Simulation summary

With r2SCAN with HSE06 band edges, we obtain for the Be vacancy (V_Be) in chalcopyrite BeSiAs2 a unpaired electrons (charge -1) of 1 and a unpaired electrons (charge -2) of 0.00.
With r2SCAN with HSE06 band edges, we obtain for the Sb vacancy (V_Sb) in ZnSb2O6 (P42/mnm) a unpaired electrons (charge +1) of 0.00, a unpaired electrons (charge 0) of 1, a unpaired electrons (charge -1) of 0.00 and a unpaired electrons (charge -3) of 2.
Calculations on Zr at the Y position (Zr_Y) in ScYO3 (Pnma) with r2SCAN with HSE06 band edges yield a unpaired electrons (charge +1) of 0.00, a unpaired electrons (charge 0) of 1, a unpaired electrons (charge -1) of 0.00, a unpaired electrons (charge -2) of 1 and a unpaired electrons (charge -3) of 0.00.
Calculations on F at the O position (F_O) in CdMg5O6 (C2/m) (8j, frac. coords. 0.24 0.18 0.24) with r2SCAN with HSE06 band edges (remark: further charges may be stable) yield a unpaired electrons (charge +1) of 0.00 and a unpaired electrons (charge 0) of 1.
Calculations on Mg at the Al position (Mg_Al) in Al2K3As3 (P21/m) with r2SCAN+rVV10 with HSE06 band edges (remark: further charges may be stable) yield a unpaired electrons (charge 0) of 1 and a unpaired electrons (charge -1) of 0.00.
With r2SCAN with HSE06 band edges, we obtain for Zr on Y's site in YSeF (P21/m) (site 2e at 0.54 0.25 0.37) a unpaired electrons (charge +1) of 0.00, a unpaired electrons (charge 0) of 1 and a unpaired electrons (charge -1) of 2.
With r2SCAN with HSE06 band edges, we obtain for N at the O position (N_O) in wollastonite-2M (CaSiO3) (at (0.27, 0.12, 0.39) on a 4e lattice site) a unpaired electrons (charge +1) of 2, a unpaired electrons (charge 0) of 1 and a unpaired electrons (charge -1) of 0.00.
With r2SCAN with HSE06 band edges, we obtain for a S-on-B antisite (S_B) in GaAg2BS4 (I-4) a unpaired electrons (charge +1) of 0.00, a unpaired electrons (charge 0) of 1, a unpaired electrons (charge -1) of 0.00, a unpaired electrons (charge -2) of 1 and a unpaired electrons (charge -3) of 0.00.